HSE06 hybrid DFT run on a-ZrO₂/a-Al₂O₃ interface with a nearby oxygen vacancy, z = 5.2 Å into a-Al₂O₃ (z = 0 at interface 2), bonding neighbors: 3 Al (remark: one site in one model; shallow levels aren't counted; a lower structure may be missing) finished: thermodynamically stable charge state with E_F at the valence band maximum of amorphous ZrO₂ = 2 e, q(E_F = E_CBM), a-ZrO₂ = 0.00 e